First-principles data

We ran rev-vdW-DF2 on the band of the symmetric Ge-H stretch of GeH3 bonded to Ge (one mode per cell) at the reacting site after the step GeH4(g) + Cl* → GeH3* + HCl(g) (at a surface Ge atom next to Si) on Cl-covered Si(001)-2×1 (2.4 nm² cell) (remark: not checked against measurements; the product may have lower forms) and found that its per-cell infrared absorption intensity for light polarized normal to the surface is 15 km/mol.
We ran HSE06 ΔSCF on r²SCAN+rVV10 geometries on a surface Zr atom (bonded to 6 O, and to S of the adsorbate; 1.2 Å below the adsorbate-free surface's top heavy atom) beside reacted PhSH (split into C6H5S (on Zr) and H (on O)) on hydroxylated monoclinic ZrO2(-111), with 4.5 bridging OH per nm² (coverage 0.75 per nm²) (remark: its lab check passed, but had no case like this; its calibration, in a metal, may not carry over; other products may be lower; less sure for a transition metal in a compound) and found that its Zr 3d5/2 XPS binding energy referred to the vacuum level of the surface before adsorption and calibrated to a single measured peak is 186.10 eV.
When one CO2 molecule in amorphous SiO2 with one OH group per six Si atoms (Si36O75H6 model) (at one cell's bottleneck, in a ring of 9 Si and 9 O atoms, centred 1.22 Å from the nearest atom of the undisturbed glass, closest contact C to O 2.44 Å) is calculated with transition-state theory on r²SCAN+rVV10 (remark: not checked against measurements; the glass is a bond-switching model; a lower path may be missing; uncertain by an order of magnitude or more; a real film may be far more permeable), the log10 permeability coefficient (mol m⁻¹ s⁻¹ Pa⁻¹) for that cell at 200 °C, dilute gas is -28.8 and the log10 permeability coefficient (mol m⁻¹ s⁻¹ Pa⁻¹) for that cell at 400 °C, dilute gas is -24.9.
We ran PBEsol+SOC + Landauer transport on ruthenium impurity at the Σ5 (210)[001] symmetric tilt boundary in fcc iridium (substituting for Ir, 1.21 solute atoms per nm²) (remark: the same calculation in r2SCAN missed its lab check on pure metals' clean boundaries; the solute hardly binds there; the solute's site lies off the boundary plane; may not be converged) and found that its additional specific resistance due to the solute is 0.025 fΩ m², its resistance–area product (RA) is 0.521 fΩ m², its mean electron reflection probability is 50.5 % and its Landauer conductance per unit area is 0.9681 ×10¹⁵ S/m².
We ran HSE06-D3(BJ)//r²SCAN+rVV10 on the etch step *Ga + *OH + HF(g) + HF(g) → *Ga-F + HF(g) + H2O(g) (HF turning OH into H2O, with a second HF as the proton's relay, with its F going to Ga) on amorphous InGaZnO4 with 6.9 OH per nm² (1.16 nm² cell) (remark: not checked against measurements; one patch of a glass that a learned potential made; the surface is metastable, as it has a lower form) and found that its E_rxn, isolated reactants to isolated products is -0.34 eV and its reaction energy from the separated reactants to the separated products, at the best site found is -0.36 eV.
When Hf0.25Zr0.75O2:Ba (Pca2₁, 6.25% cation-site substitution, 3.12% of O sites vacant for charge balance) (stress-free, one quasi-random Zr23Hf7Ba2O62 cell, single domain, axis 1 the long one and 3 along the polarization as counted from fluorite) is calculated with DFT-LDA (remark: not checked against measurements), the piezoelectric coefficient e33 is -1.86 C/m2, the piezoelectric coefficient e31 is -1.16 C/m2, the piezoelectric coefficient e32 is -2.01 C/m2, the piezoelectric coefficient e15 is -0.21 C/m2 and the piezoelectric coefficient e24 is 0.54 C/m2.
We ran HSE06 hybrid DFT on interstitial Co in monoclinic HfO2 (charge +1, spin 1, about Ci symmetry, nucleus: Hf with 7 O at 2.04 to 2.24 Å, 3.79 Å from the atom with the most spin, mean of 2 alike) and found that its N↑ − N↓ in the atom's Voronoi cell is 0.002 electrons and its Nd↑ − Nd↓ in the atom's PAW sphere is 0.002 electrons.
When a pair made of interstitial H and a substitutional P impurity at the Si site in 4H-SiC (4H polytype, charge 0, Cs symmetry, local vibrational mode: the highest of 5) is calculated with r2SCAN meta-GGA, the harmonic vibrational frequency is 1588 cm^-1 and the wavenumber ν̃ in the harmonic approximation for ²H on the defect's H site is 1154 cm^-1.
When wurtzite ZnO with Li on 8.33% of the cation sites and Sc on 8.33% of the cation sites (stress-free, one quasi-random Zn40Li4Sc4O48 cell, single domain) is calculated with HSE06 hybrid DFT (remark: not checked against measurements), the piezoelectric coefficient e33 is 1.17 C/m2, the piezoelectric coefficient e31 is -0.58 C/m2, the piezoelectric coefficient e15 is -0.38 C/m2 and the e31,f piezoelectric coefficient of a substrate-clamped film is -1.24 C/m2.
We ran r²SCAN+rVV10 on HfCl4 adsorbed on a full inhibitor layer of butanal (bound by butanal → C4H8O*; 0.9 per nm²) on non-crystalline Si3N4 with 4.3 surface NH2 and 4.3 surface NH per square nanometer (1.16 nm² cell) (remark: not checked against measurements; one patch of a glass that a learned potential made; the slab has a lower form) and found that its E_ads of the molecule (negative = bound) is -1.92 eV.
When the C–vacancy complex in Ta (space group Im-3m, cubic) (C next to 6 Ta) is calculated with RPBE on rescaled r²SCAN geometries (remark: not checked against measurements), the binding energy Eb between the vacancy and the C interstitial (zero-point vibrations omitted, positive if binding is favourable) is 0.41 eV and the trapping energy of interstitial carbon at the vacancy (positive if trapping is favourable, including r2SCAN zero-point energy) is 0.41 eV.
We ran r2SCAN meta-GGA on Mo on W's site in W (space group Im-3m) and found that its relaxation volume V_rel calculated with a supercell of 216 lattice sites is -0.3 Å3, its nearest defect atom–W distance is 2.74 Å and its Q_Bader(Mo), defect atom is 0.16 e.
We ran CCSD(T)//ωB97X-D3(BJ) on the gas-phase DI process e⁻ + TiO(OH)2 → 2e⁻ + TiO(OH)⁺ + OH (remark: not checked against measurements; some of this molecule's thresholds have a large triples correction) and found that its 0 K thermochemical threshold energy is 12.45 eV.
When one CH4 molecule in amorphous Si28B6P4O75 (BPSG, 3 B : 2 P : 14 Si) (at one cell's bottleneck, centred 2.88 Å from the nearest atom of the undisturbed glass, closest contact H to O 2.45 Å, at the transition state) is calculated with r²SCAN+rVV10 (remark: the glass is a bond-switching model; bonds of the glass change; the gas only turns or shifts at the saddle; counted from a lower form of the glass), the ω_harm of the guest (highest mode, fixed host) is 3210 cm^-1, the harmonic vibrational frequency of the guest's 2nd highest mode with the glass atoms frozen is 3150 cm^-1, the 3rd highest harmonic normal-mode frequency of the gas species with the glass network fixed is 3140 cm^-1, the 4th highest harmonic eigenfrequency of the guest with the glass immobilised is 3040 cm^-1, the 5th highest harmonic eigenfrequency of the guest with the glass immobilised is 1540 cm^-1 and the 6th highest harmonic eigenfrequency of the guest with the glass immobilised is 1530 cm^-1.
When the third transition state in the aqueous cleavage of the Hf-O bond of Hf(OH)3-OHf(OH)3 (a cluster model of HfO2) by H2SO4 (3 further explicit waters, etchant at 1 mol/L, its parts already together, a path on which the metal first binds the new group; at this point: Hf-O breaks) is calculated with ωB97M-V/SMD//B3LYP-D4, the WBI of the Hf–O bond to the leaving group is 0.06, the IAO-derived charge of the hafnium center is 1.82 e and the q_IAO(leaving O) is -0.68 e.
When the gas-phase ion-pair formation e⁻ + SbH2(NHMe) → SbH(NHMe)⁺ + H⁻ + e⁻ is calculated with B2GP-PLYP-D3(BJ)//ωB97X-D3(BJ) (remark: not checked against measurements), the 0 K thermochemical threshold energy is 8.95 eV.